Simulation summary

| Compound | Symmetry | Functional | Ratio of largest to smallest principal lattice thermal conductivity at 600 K from the phonon Boltzmann equation at the r²SCAN level | Lowest directional κL at 600 K (r2SCAN, phonon BTE) [W/mK] | Mean phonon Γ/ω at 600 K (r2SCAN BTE) [%] | Largest principal value of the r2SCAN BTE lattice thermal conductivity tensor at 600 K [W/mK] | Thermal-conductivity-weighted median phonon mean free path at 600 K from r2SCAN BTE calculations [nm] | Isotopically pure average lattice thermal conductivity at 600 K (r2SCAN, BTE) [W/mK] |
|---|---|---|---|---|---|---|---|---|
| xenotime YPO4 | I41/amd | r²SCAN | 1.52 | 7.09 | 2.0 | 10.78 | 19.6 | 8.33 |